Calculated properties

When the reaction NiCp(NO)* → Ni(Cp)* + NO* on Ni-terminated δ-Ni2Si(100) (axes b < a < c) precovered with 7.6 H per nm² (surface cell area 1.05 nm²) is calculated with rev-vdW-DF2 (remark: the layer rearranges into a higher form than its reference, and a lower one may exist), the TS Ni···N distance (bond cleavage) is 3.19 Å, the imaginary frequency of the transition state (magnitude, rigid slab) is 45 cm-1, the transition-state net Bader charge of the adsorbate is -0.35 e and the ZPVE correction to the forward barrier height is -0.03 eV.